When a neutral Sb-on-Al antisite in Zr5AlSb3 (space group P63/mcm) (36-atom cell, from the pure elements) is calculated with PET-OMat-S (machine-learned potential), the E_f is 0.00 eV.
When a neutral Mo vacancy in TiMoPd6 (space group Pmm2) (32-atom cell, from the pure elements) is calculated with HSE06 (remark: doubtful: it includes the strain energy of another functional's geometry), the E_f is 1.13 eV.
When the neutral point defect V_Zr (14-fold site) in Zr₆CoSn₂ (space group P-62m) (27-atom supercell, referenced to the pure elements) is calculated with HSE06 (remark: doubtful: it includes the strain energy of another functional's geometry), the E_f is 3.43 eV.
When the neutral point defect Te_S (site 3 of 3) in Cd₃Hg₃S₅Te (space group Cm) (36-atom supercell, referenced to the pure elements) is calculated with HSE06 (remark: doubtful: it includes the strain energy of another functional's geometry), the E_f is 0.50 eV.
We ran r2SCAN on the neutral point defect V_Se (next to 3 Sn) in TaSn₃S₄Se₄ (space group P2/m) (24-atom supercell, referenced to the pure elements) (remark: doubtful: it includes the strain energy of another functional's geometry) and found that its E_f is 1.77 eV.
When a neutral Si-on-Ni antisite (site 1 of 2) in CoNi3Si8 (space group Fmmm) (24-atom cell, from the pure elements) is calculated with PBEsol, the E_f is 3.42 eV.
We ran optB88-vdW on the neutral point defect Nb_Y in YNbSn (space group P4/nmm) (24-atom supercell, referenced to the pure elements) (remark: doubtful: it includes the strain energy of another functional's geometry) and found that its E_f is 1.67 eV.
When the neutral point defect V_Se (next to 2 Cu, 1 Rh and 1 Se) in Cu₂RhSe₄ (space group P2/m) (28-atom supercell, referenced to the pure elements) is calculated with PET-OMat-S (machine-learned potential), the E_f is 1.95 eV.
When the neutral point defect Ti_Al (next to 8 Al, 1 Ti and 3 W) in TiWAl₆ (space group C2/m) (24-atom supercell, referenced to the pure elements) is calculated with r2SCAN, the E_f is 0.89 eV.
We ran HSE06 on a neutral Ga vacancy in MgPd2Ga (space group Fm-3m) (32-atom cell, from the pure elements) (remark: doubtful: it includes the strain energy of another functional's geometry) and found that its E_f is 2.14 eV.
When the neutral point defect V_Ca in CaZr₃N₄ (space group P6₃/mmc) (48-atom supercell, referenced to the pure elements) is calculated with r2SCAN+SOC (remark: doubtful: it includes the strain energy of another functional's geometry), the E_f is 2.38 eV.
When the neutral point defect V_C (next to 2 Si) in SnSi₇C₂ (space group Cm) (30-atom supercell, referenced to the pure elements) is calculated with PET-OMAD-S (machine-learned potential), the E_f is 0.89 eV.
When the neutral point defect Se_S (site 4 of 5) in Mg₂Pb₅S₅Se₂ (space group Cm) (42-atom supercell, referenced to the pure elements) is calculated with r2SCAN, the E_f is 0.13 eV.
We ran PBEsol on a neutral As-on-In antisite (site 2 of 6) in In3AlN2As2 (space group Pm) (32-atom cell, from the pure elements) and found that its E_f is 0.80 eV.
When the neutral point defect B_N in rhombohedral boron nitride (64-atom simulation cell, B-rich chemical potentials) is calculated with rVV10, the E_f is 4.19 eV.
When a neutral Si vacancy (next to 4 Si) in SnSi3 (space group P-4m2) (32-atom cell, Si-rich) is calculated with PET-OMat-S (machine-learned potential), the E_f is 2.76 eV.